DFT (PBEsol) predicts that CaCu5-type Ni5Y has a magnetization M of 0.25 μ_B/atom.
DFT (r2SCAN) predicts that a (100) film of NbTiO4 (~13 Å slab cut parallel to {110} of the tetragonal parent structure, with Se occupying the outermost O sites) has a magnetization M of 0.09 μ_B/atom.
DFT (PBE) predicts that D03 trimanganese silicide (remark: doubtful) has a magnetization M of 0.25 μ_B/atom.
HSEsol predicts that Cr2LiNaF8 (Immm) has a magnetization M of 0.50 μ_B/atom.
PBE+D3(BJ) predicts that CrNbS4 (Cm) has a magnetization M of 0.08 μ_B/atom.
DFT (PBEsol) gives CoFeB2 (010) (Pmc2_1) (3.9 Å thin film) a magnetization M of 0.77 μ_B/atom.
DFT (LDA) gives IrCo3C (Pm-3m) a magnetization M of 0.36 μ_B/atom.
DFT (PBE) predicts that NbMnAs2 (10-10) (P-3m1) (6.2 Å thin film) has a magnetization M of 0.89 μ_B/atom.
DFT (r2SCAN) gives Pb2FeTaO6 (lead iron tantalate) (Fm-3m) (remark: not the ground state) a magnetization M of 0.50 μ_B/atom.
vdW-DF-cx gives O'3-sodium nickel oxide a magnetization M of 0.25 μ_B/atom.
DFT (PBE) predicts that the (110) surface of IrNi2Cu (Pmmm) (6.4 Å film) (remark: doubtful) has a magnetization M of 0.36 μ_B/atom.
DFT (PBE) gives a (110) film of MnO (manganese(II) oxide) (about 9 Å thick, with cadmium in place of the outermost manganese) a magnetization M of 1.43 μ_B/atom.
DFT (PBE) predicts that Ag2Ni5 (100) (C2/m) (5.1 Å thin film) has a magnetization M of 0.44 μ_B/atom.
DFT (LDA) gives a sheet of FePS3 (iron phosphorus trisulfide) (C2/m) (1-layer) (remark: doubtful: the k-mesh, or the interpolation on it, may be too coarse) a magnetization M of 0.75 μ_B/atom.
DFT (PBE) gives the (110) surface of L10 FePd (P4/mmm) (7.7 Å film) a magnetization M of 1.72 μ_B/atom.
DFT (PBEsol) gives NiCoFe2 (110) (P4/mmm) (8.1 Å thin film) (remark: doubtful: the cells may differ in a second way, such as a distortion that only some of them made, so their differences needn't come from the stated change) a magnetization M of 1.98 μ_B/atom.